First-principles data

We ran r2SCAN meta-GGA on ordered TaMo1.5W0.5 (Cmmm) and found that its mean Mo–neighbor distance (8 nearest neighbors) is 2.769 angstrom.

We ran DFT (PBEsol) on AlNb2Mo2W (Cm) and found that its mean Mo–neighbor distance (8 nearest neighbors) is 2.751 angstrom and its mean W–neighbor distance (8 nearest neighbors) is 2.746 angstrom.

When AlNb2MoW2 (C2/m) is calculated with DFT (PBEsol), the mean Mo–neighbor distance (8 nearest neighbors) is 2.766 angstrom and the mean W–neighbor distance (8 nearest neighbors) is 2.746 angstrom.